{"formula": "Rb2Zn2OS2", "sg": "C2/m", "case": "neutral O interstitial, 28-atom cell, from the pure elements", "xc": "r2SCAN+rVV10", "formation energy [eV]": -0.60}
{"formula": "Sc₅CuS₈", "sg": "F4̄3m, no. 216", "case": "point defect Heᵢ⁰, 28-atom cell, from the pure elements", "xc": "PBEsol", "formation energy [eV]": 0.50}
{"formula": "NaBe₄As₃", "sg": "P4/mmm, no. 123", "case": "point defect V_Be⁰, 64-atom cell, from the pure elements", "xc": "PET-OMat-S (machine-learned potential)", "formation energy [eV]": 0.50}
{"formula": "Sc₃SiSe₂", "sg": "C2/c, no. 15", "case": "point defect V_Sc⁰ (site 2 of 2), 36-atom cell, from the pure elements", "xc": "PBEsol", "remark": "doubtful", "formation energy [eV]": 3.04}
{"formula": "SrAu₄Zn₆", "sg": "P6̄m2, no. 187", "case": "point defect Zn_Au⁰ (8-fold site), 33-atom cell, from the pure elements", "xc": "PBEsol+D3(BJ)", "remark": "doubtful: it includes the strain energy of another functional's geometry", "formation energy [eV]": 0.64}
{"formula": "BaPdTe", "sg": "P6₃/mmc, no. 194", "case": "point defect V_Ba⁰, 24-atom cell, from the pure elements", "xc": "PBEsol", "formation energy [eV]": 3.71}
{"formula": "GaAl₃N₃P", "sg": "Amm2, no. 38", "case": "point defect V_P⁰, 64-atom cell, from the pure elements", "xc": "BEEF-vdW", "remark": "doubtful: it includes the strain energy of another functional's geometry", "formation energy [eV]": -0.34}
{"formula": "Ba3MgFe2O9", "sg": "P-3m1", "case": "neutral Ba vacancy (site 2 of 2), 30-atom cell, from the pure elements", "xc": "r2SCAN", "formation energy [eV]": 9.46}
{"formula": "Ti₅Mo₃", "sg": "Pmm2, no. 25", "case": "point defect Bᵢ⁰, 32-atom cell, Mo-rich", "xc": "PBEsol", "formation energy [eV]": -0.03}
{"formula": "VPd₁₂Ag₃", "sg": "P4/mmm, no. 123", "case": "neutral vanadium antisite on the Ag site (site 1 of 2), 32-atom cell, from the pure elements", "xc": "r2SCAN", "remark": "doubtful: the cells may be in different spin or electronic states, so their differences needn't come from the stated change", "formation energy [eV]": -1.04}
{"formula": "Ga₅AlSb₆", "sg": "Pm, no. 6", "case": "point defect Alᵢ⁰, 24-atom cell, from the pure elements", "xc": "PET-MAD-S 1.6 (machine-learned potential)", "formation energy [eV]": 1.67}
{"formula": "Sc₄Pt₃Ag", "sg": "R3̄m, no. 166", "case": "point defect Hᵢ⁰, 32-atom cell, from the pure elements", "xc": "r2SCAN", "formation energy [eV]": -0.03}
{"formula": "V6CrGe", "sg": "Pm-3", "case": "neutral H interstitial, 32-atom cell, from the pure elements", "xc": "MACE-MPA-0 (machine-learned potential)", "formation energy [eV]": -0.33}
{"formula": "In₄Al₄As₃Sb₅", "sg": "Cm, no. 8", "case": "point defect Sb_As⁰ (site 1 of 2), 32-atom cell, from the pure elements", "xc": "PET-MAD-S 1.6 (machine-learned potential)", "formation energy [eV]": 0.50}
{"formula": "YInSe₂", "sg": "R3̄m, no. 166", "case": "point defect V_Se⁰, 28-atom cell, from the pure elements", "xc": "r2SCAN", "formation energy [eV]": 3.93}
{"formula": "Mn₂Cr₃FeO₈", "sg": "R3̄m, no. 166", "case": "point defect Fe_Cr⁰, 28-atom cell, from the pure elements", "xc": "HSE06", "remark": "doubtful: it includes the strain energy of another functional's geometry", "formation energy [eV]": 1.67}